V_O near the interfaces of SiO₂ on polar-terminated GaN (3.0 Å into the amorphous SiO2 from interface 1, the Ga face, (0001), of GaN against SiO2, total charge 0, reaction: among the atoms of Si-Si + a free H atom, a step that breaks Ga-O and forms Si-H) was studied in r2SCAN+rVV10 (remark: one path at one site in one model; the start was held apart, and is no minimum; not checked against measurements), where its initial-state energy relative to the neutral site and a free H atom equals -1.31 eV.
Within r2SCAN+rVV10, an O vacancy near the interface of SiO₂ on polar 4H-SiC surfaces (3.1 Å into the amorphous SiO2 from interface 1, the Si face, (0001), of 4H-SiC against SiO2, total charge 0, reaction: Si-Si + a free H atom → Si• + H-Si, or a bridge of H) (remark: one path at one site in one model; the reactants have a lower arrangement; not checked against measurements) is found to have an initial-state energy relative to the neutral site and a free H atom of 0.12 eV.
Within HISS, oxygen vacancy (V_O) close to the interface between amorphous La₂O₃ and amorphous SiO₂ (1.2 Å into the amorphous SiO2 from interface 1, total charge 0, reaction: Si-Si + a free H atom → Si• + H-Si, or a bridge of H) (remark: one path at one site in one model; not checked against measurements) is found to have an initial-state energy relative to the neutral site and a free H atom of -0.02 eV, an energy of the transition state relative to the neutral site alone and a free H atom of 0.05 eV and a ΔEFS vs. the neutral site and an isolated H atom of -1.29 eV.
an interface-adjacent O vacancy for o-HfO₂(100) on a-SiO₂ (5.0 Å into the amorphous SiO2 from interface 1, total charge 0, reaction: Si-Si + a free H atom → Si• + H-Si, or a bridge of H) was studied in HISS (remark: one path at one site in one model; an end point may not be fully relaxed; may include a change elsewhere in the stack; not checked against measurements), where its initial-state energy relative to the neutral site and a free H atom equals 0.03 eV.